DFT results

## OH-terminated amorphous HfO2 (6.7 OH nm⁻²), surface Hf atom (bonded to 5 O, and to O of the adsorbate; 3.1 Å below the adsorbate-free surface's top heavy atom) beside reacted CO2 (turned into CHO3 (with OH from the slab, on Hf)), at a coverage of 0.84/nm²
r2SCAN ΔSCF on r2SCAN+rVV10 geometries results
remark: its lab check passed, but had no case like this; one small patch, and a learned potential made the glass; its calibration, in a metal, may not carry over; other products may be lower; less sure for a transition metal in a compound
hafnium 4f7/2 ionisation energy referred to the adsorbate-free surface's vacuum level after calibration against a single measured line: 21.00 eV